formula & symmetry & system & functional & remark & result \\
\hline
amorphous InGaZnO4 with 6.9 OH per nm² & - & reaction O-H* + HfCl4 → O-HfCl3* + HCl at a full inhibitor layer of butanethiol (bound by BuSH + OH* → C4H9S* + H2O; 5.2 per nm²), less one molecule per cell,, 1.16 nm² cell, gas at 10 Pa & transition-state theory on optB88-vdW//r2SCAN+rVV10 & not checked against measurements; from a constrained structure, not a true saddle; one patch of a glass that a learned potential made; the slab has a lower form; the true top may be higher; with estimated vibrations & activation energy for reaction out of the adsorbed state from the Arrhenius equation at 250 °C 0.71 eV; log k (base 10, k in s⁻¹) for the surface reaction from the adsorbed state at 250 °C 6.3; log10 γ (γ = reaction probability per collision) at 250 °C -3.5 \\
AlN(10$\bar{1}$0) with each surface Al terminated by one F and each surface N by one H & - & etch step *AlF + *N + HF(g) + HF(g) → *AlF-F + *N-H + HF(g) (HF splitting its H-F bond over AlF and N, with a second HF as the proton's relay), simulation box with 0.93 nm² in-plane area & r2SCAN+rVV10 & - & ΔE$_{ZPE}$ (coadsorption of both molecules, before reaction) 0.15 eV; ΔZPE of reaction (isolated reactants to isolated products) 0.11 eV \\
PF* → F* + P* on Al/Rh-terminated RhAl(110) & - & - & rev-vdW-DF2 & this method missed its lab check; the path may rise further; only an estimate, as no saddle converged & E$_{TS}$ − E$_{IS}$, with the adsorbed reactant as initial state 0.22 eV \\
the reaction Mo(CO)6* + O* → Mo(CO)5* + CO2* on Mo(110) & - & - & optB88-vdW//rev-vdW-DF2 & the same calculation in rev-vdW-DF2 missed its lab check; a lower path, on which other bonds change too, may exist & E$_{a}$ relative to separately adsorbed reactants 1.68 eV \\
Al(CH2CHCH2)(C2H5)2 adsorbed on Al/Ni-terminated NiAl(110) & - & - & r2SCAN+rVV10//rev-vdW-DF2 & the same calculation in rev-vdW-DF2 missed its lab check & E$_{ads}$ (negative if bound) -1.72 eV; formation energy w.r.t. Al(s) + CH$_{4}$(g) + H$_{2}$(g) 5.07 eV \\
transition state of the gas-phase reaction Al(CH3CH(CH3)O)(CH3)2 + SiF(OH)(OSiH3)2 → Al(OSiF(OSiH3)2)(CH3CH(CH3)O)(CH3) + CH4 & - & singlet path; second reactant: a molecular model of a silanol beside a fluoride; surface modeled: silica & ωB97X-D3(BJ) & - & incipient H–C bond distance 1.52 Å; Mayer bond order (MBO) of the H–C bond being formed 0.36 \\
uncovered (0001) face of ruthenium & - & surface Ru atom (bonded to H and 9 Ru, and to Si of the adsorbate; 0.1 Å above the adsorbate-free surface's top heavy atom) beside reacted SiH2 (split into SiH (on Ru) and H (on Ru)), coverage = 0.99/nm2 & r2SCAN ΔSCF on r2SCAN+rVV10 geometries & its lab check passed, but had no case like this; other products may be lower & Ru 3d5/2 BE (vs. E$_{F}$, one-point calibration to experiment) 279.65 eV; binding energy offset of the ruthenium 3d5/2 photoemission peak from the substrate's own peak -0.34 eV; initial-state contribution to the Ru 3d5/2 core-level shift relative to the substrate peak -0.34 eV; final-state term of ΔE$_{B}$(Ru 3d5/2) relative to the substrate peak 0.00 eV \\
CH$_{4}$/MoSi$_{2}$(10$\bar{1}$1) (hexagonal phase, Si termination) & - & - & detailed balance with unit sticking on rev-vdW-DF2 & this method missed its lab check on binding energies & log₁₀ of the desorption rate coefficient in s⁻¹ at 200 °C 11.2; log₁₀ of the desorption rate coefficient in s⁻¹ at 300 °C 11.3; log₁₀ of the desorption rate coefficient in s⁻¹ at 400 °C 11.4 \\
H-terminated Si(100)-(2×1) (one H per dimer atom) & - & recoil ejection of SiH from the surface, entire SiH fragment knocked perpendicularly away from the surface, initially held by 3 Si–Si bonds with its Si atom 1.39 Å lower than the highest atom, lateral cell area 1.18 nm², 0 K & r2SCAN+rVV10 on r2SCAN geometries & the same calculation in r2SCAN missed its lab check on differences between elements' cohesive energies & frozen-geometry removal energy E$_{rem}$ of neutral SiH 7.25 eV \\
gas-phase reaction SiCl2(NH3) → SiCl2 + NH3 & - & - & a collision-limit estimate on PBE0-D3(BJ) & not checked against measurements & upper-bound log10 k(p→∞) at 200 °C, with k in s⁻¹ 6.8; upper-bound log10 k(p→∞) at 300 °C, with k in s⁻¹ 8.6; upper-bound log10 k(p→∞) at 400 °C, with k in s⁻¹ 9.8 \\
aqueous half-reaction [Ce(H2PO4)(H2O)8]³⁺ + e⁻ ⇌ [Ce(H2PO4)(H2O)7]²⁺ + H2O & - & ligand, in any protonation state: phosphate & ωB97M-V/SMD//B3LYP-D4 with no outer waters and a literature proton hydration energy & this method missed its lab check; the method's mean absolute error on like measurements is 0.49 V & E° vs SHE 2.53 V \\
slab model of the orthorhombic Pca21 ZrO$_{2}$ (011) surface (free-standing, 8 cation layers) & - & polar axis ∥ c, double-sided NH$_{3}$ adsorption at 3 per 38 Å² per face & r2SCAN+rVV10 & not checked against measurements; it may have no barrier to the lower form; only metastable & average bond length d$_{avg}$ in cation layer 7 counted from the face on the positive side of the polarization 2.144 Å; average bond length d$_{avg}$ in cation layer 8 counted from the face on the positive side of the polarization 2.165 Å \\
aluminum (Al) & Fm$\bar{3}$m, #225 & substitutional-interstitial Ru-H pair (Ru on the Al site), 4.41 Å pair in a 108-site cell, 1 host atom common to both first shells, H–Al coordination number 4 & r²SCAN & not checked against measurements & binding energy of the complex (positive if association is favoured) -0.004 eV \\
4H-SiC & P63mc & Mo on C's site, 4H polytype, hexagonal (h) C site, neutral, Mo relaxed off the site, like an interstitial beside a vacancy & r²SCAN & - & Mo–Si distance (4th nearest Si among the neighbors of Mo and of its original site) 2.67 Å; Mo–Si stretching force constant for the 4th nearest Si among the neighbors of Mo and of its initial site 1.0 eV/Å² \\
an adlayer of RhCp on Rh(111) & - & 1.57 nm² cell & RPBE//rev-vdW-DF2 & not checked against measurements & adsorbate formation energy averaged over the layer, 5.7 nm⁻², with chemical potentials set by Rh(s), CH$_{4}$(g) and H$_{2}$(g) 7.86 eV \\
gas-phase dissociation ZrCl4(PMe3)⁻ → ZrCl4⁻ + PMe3 & - & - & ωB97M-V//ωB97X-D3(BJ) & not checked against measurements & D(0 K) 0.75 eV \\